Simulation summary

| compound | space group | theory | energy of formation [eV per atom] |
|---|---|---|---|
| monoclinic CaMgLa4Se6 | P2/m | DFT (PBEsol) | -1.86 |
| TaIrNiZn | I-4m2 | DFT (r2SCAN) | -0.46 |